{"formula": "Al(CH3)2Cl adsorbed on the Al/Ni termination of NiAl(110)", "xc": "detailed balance with unit sticking on rev-vdW-DF2", "remark": "this method missed its lab check on binding energies", "log10 of the desorption rate constant in s⁻¹ (200 °C)": 5.7, "log10 of the desorption rate constant in s⁻¹ (300 °C)": 7.7, "log10 of the desorption rate constant in s⁻¹ (400 °C)": 9.0}
{"formula": "loss of OH from TiCl(OH) to give TiCl in the gas phase", "xc": "PBE0-D3(BJ)//ωB97X-D3(BJ)", "remark": "not checked against measurements", "bond dissociation energy at 0 K [eV]": 5.11}
{"formula": "monoclinic HfO2", "sg": "P21/c", "case": "W on Hf's site, net spin 2 μB at charge 0 and 3 μB at charge -1", "xc": "HISS", "remark": "a lower electronic state was found; such barriers missed their lab check, and real ones can be far lower", "classical capture barrier from the configuration-coordinate curves (electron capture at charge 0) [eV]": 0.04, "Marcus capture barrier (electron capture at charge 0) [eV]": 0.03}
{"formula": "β-Si3N4(0001) surface terminated with 6.0 F and 6.0 NH per nm²", "case": "reaction Si* + F* + Sn(acac)2(g) → Si(acac)* + SnF(acac)(g) at a top Si atom (originally bonded to 3 N and 1 F), cell area 1.50 nm²", "xc": "rev-vdW-DF2//r2SCAN+rVV10", "remark": "not checked against measurements", "reaction energy of the ligand's uptake [eV]": 0.35}
{"formula": "SiH2(NHtBu)2 adsorbed on Si(100)-(2×1), with one Cl on each dimer atom", "case": "molecular adsorption, coverage 0.42 nm⁻²", "xc": "rev-vdW-DF2//r2SCAN+rVV10", "remark": "not checked against measurements", "adsorption energy (negative if bound) [eV]": -0.45}
{"formula": "gas-phase reaction AlF → Al + F", "xc": "a collision-limit estimate on ωB97M(2)//PBE0-D3(BJ) with Lindemann falloff", "remark": "not checked against measurements", "log10 of an upper bound on the rate constant in s⁻¹ (300 °C, in 100 Pa of N2)": -54.1}
{"formula": "amorphous 5:1:6 indium-gallium-zinc oxide", "case": "Zn atom (bonded to 4 O at 1.89 to 2.04 Å), pristine, quenched model 1", "xc": "r2SCAN with semicore states", "remark": "such values missed their lab check; a learned potential made the glass", "quadrupole coupling C_Q of ⁶⁷Zn [MHz]": -24.0}
{"formula": "GaAs (110) surface, otherwise clean", "case": "reaction C2H5* → H* + C2H4(g) (β-hydride elimination; the group's β H atom goes to a surface As atom that is bonded to its site) at two bonded surface atoms (Ga-C2H5 and bare As), surface supercell of 1.35 nm²", "xc": "r2SCAN+rVV10", "H-As distance at the transition state (a bond that the reaction forms) [Å]": 1.61, "C-H distance at the transition state (a bond that the reaction breaks) [Å]": 1.79, "Ga-C distance at the transition state (a bond that the reaction breaks, shorter of two) [Å]": 2.06, "Ga-C distance at the transition state (a bond that the reaction breaks, longer of two) [Å]": 2.88, "lower bound on the transition state's imaginary frequency [cm-1]": 788}
{"formula": "gaseous ZnMe(OMe)", "case": "name: methoxo(methyl)zinc", "xc": "CCSD(T)//ωB97X-D3(BJ)", "remark": "not checked against measurements", "vertical ionization energy [eV]": 9.61, "adiabatic ionization energy [eV]": 9.24}
{"formula": "amorphous 2:2:1 indium-gallium-zinc oxide", "case": "O atom (bonded to 2 Ga and 1 Zn; 3.72 Å from the defect) at interstitial H (charge +1; as a hydroxyl; nearest metals Zn at 2.5 Å, Zn at 2.6 Å, Ga at 2.7 Å, In at 2.7 Å and In at 2.9 Å)", "xc": "HSE06 on r2SCAN geometries", "remark": "such values missed their lab check; a learned potential made the glass", "quadrupole coupling C_Q of ¹⁷O [MHz]": 3.67}
{"formula": "gaseous SiF3(OSiMe3)⁻", "case": "doublet, anion of: trifluoro(trimethylsiloxy)silane", "xc": "ωB97X-D3(BJ)", "remark": "the ion is at best metastable", "zero-point energy [eV]": 3.370}
{"formula": "rutile germanium dioxide", "case": "manganese substituting for germanium, ground-state structure at each charge state q", "xc": "r2SCAN", "remark": "not checked against measurements", "transition level above valence band (0/-1) [eV]": 2.21, "pressure coefficient of the transition level's height above the valence band (0/-1) [meV/GPa]": 37, "pressure coefficient of the transition level's depth below the conduction band (0/-1) [meV/GPa]": 14}
{"formula": "the reaction CHCCHCHC* → CCHCHC* + CH* on Co(0001)", "xc": "optB88-vdW//rev-vdW-DF2", "remark": "the same calculation in rev-vdW-DF2 missed its lab check", "activation barrier from the adsorbed reactant [eV]": 1.18}
{"formula": "the reaction cyclo[CH2CH2CH2CH2CH2CH2]* → cyclo[CH2CH2CH2CH2CH2CH]* + H* on Mo(321)", "xc": "harmonic transition-state theory on RPBE//rev-vdW-DF2", "remark": "the reactant is unbound in this method, so this means little", "log10 of the forward rate constant in s⁻¹ (200 °C)": 6.3, "log10 of the forward rate constant in s⁻¹ (300 °C)": 7.5, "log10 of the forward rate constant in s⁻¹ (400 °C)": 8.3}
{"formula": "B at the symmetric Σ9 (221)[1-10] tilt GB in Cu (fcc)", "case": "interstitial segregant, 2.61 atoms/nm² of boundary", "xc": "r2SCAN", "shortest B-Cu distance [Å]": 2.03, "Bader charge of the B solute [e]": -0.34, "expansion normal to the boundary, relative to the clean one [Å]": 0.13}
{"formula": "amorphous Ta2O5 with a surface OH concentration of 4.7 per nm²", "case": "reaction O-H* + Ta(NMe2)5 → O-Ta(NMe2)4* + HNMe2 (first ligand exchange), surface supercell of 1.27 nm²", "xc": "ωB97M-V//r2SCAN+rVV10", "remark": "not checked against measurements; one patch of a glass that a learned potential made", "adsorption energy before reaction (negative if bound) [eV]": -1.30, "reaction energy (from the separated reactants to the separated products) [eV]": -1.81, "reaction energy (from the separated reactants to the separated products, at the best site found) [eV]": -2.06, "reaction energy (from the separated reactants to the adsorbed products, before desorption) [eV]": -2.86, "desorption energy of the gaseous product [eV]": 1.05}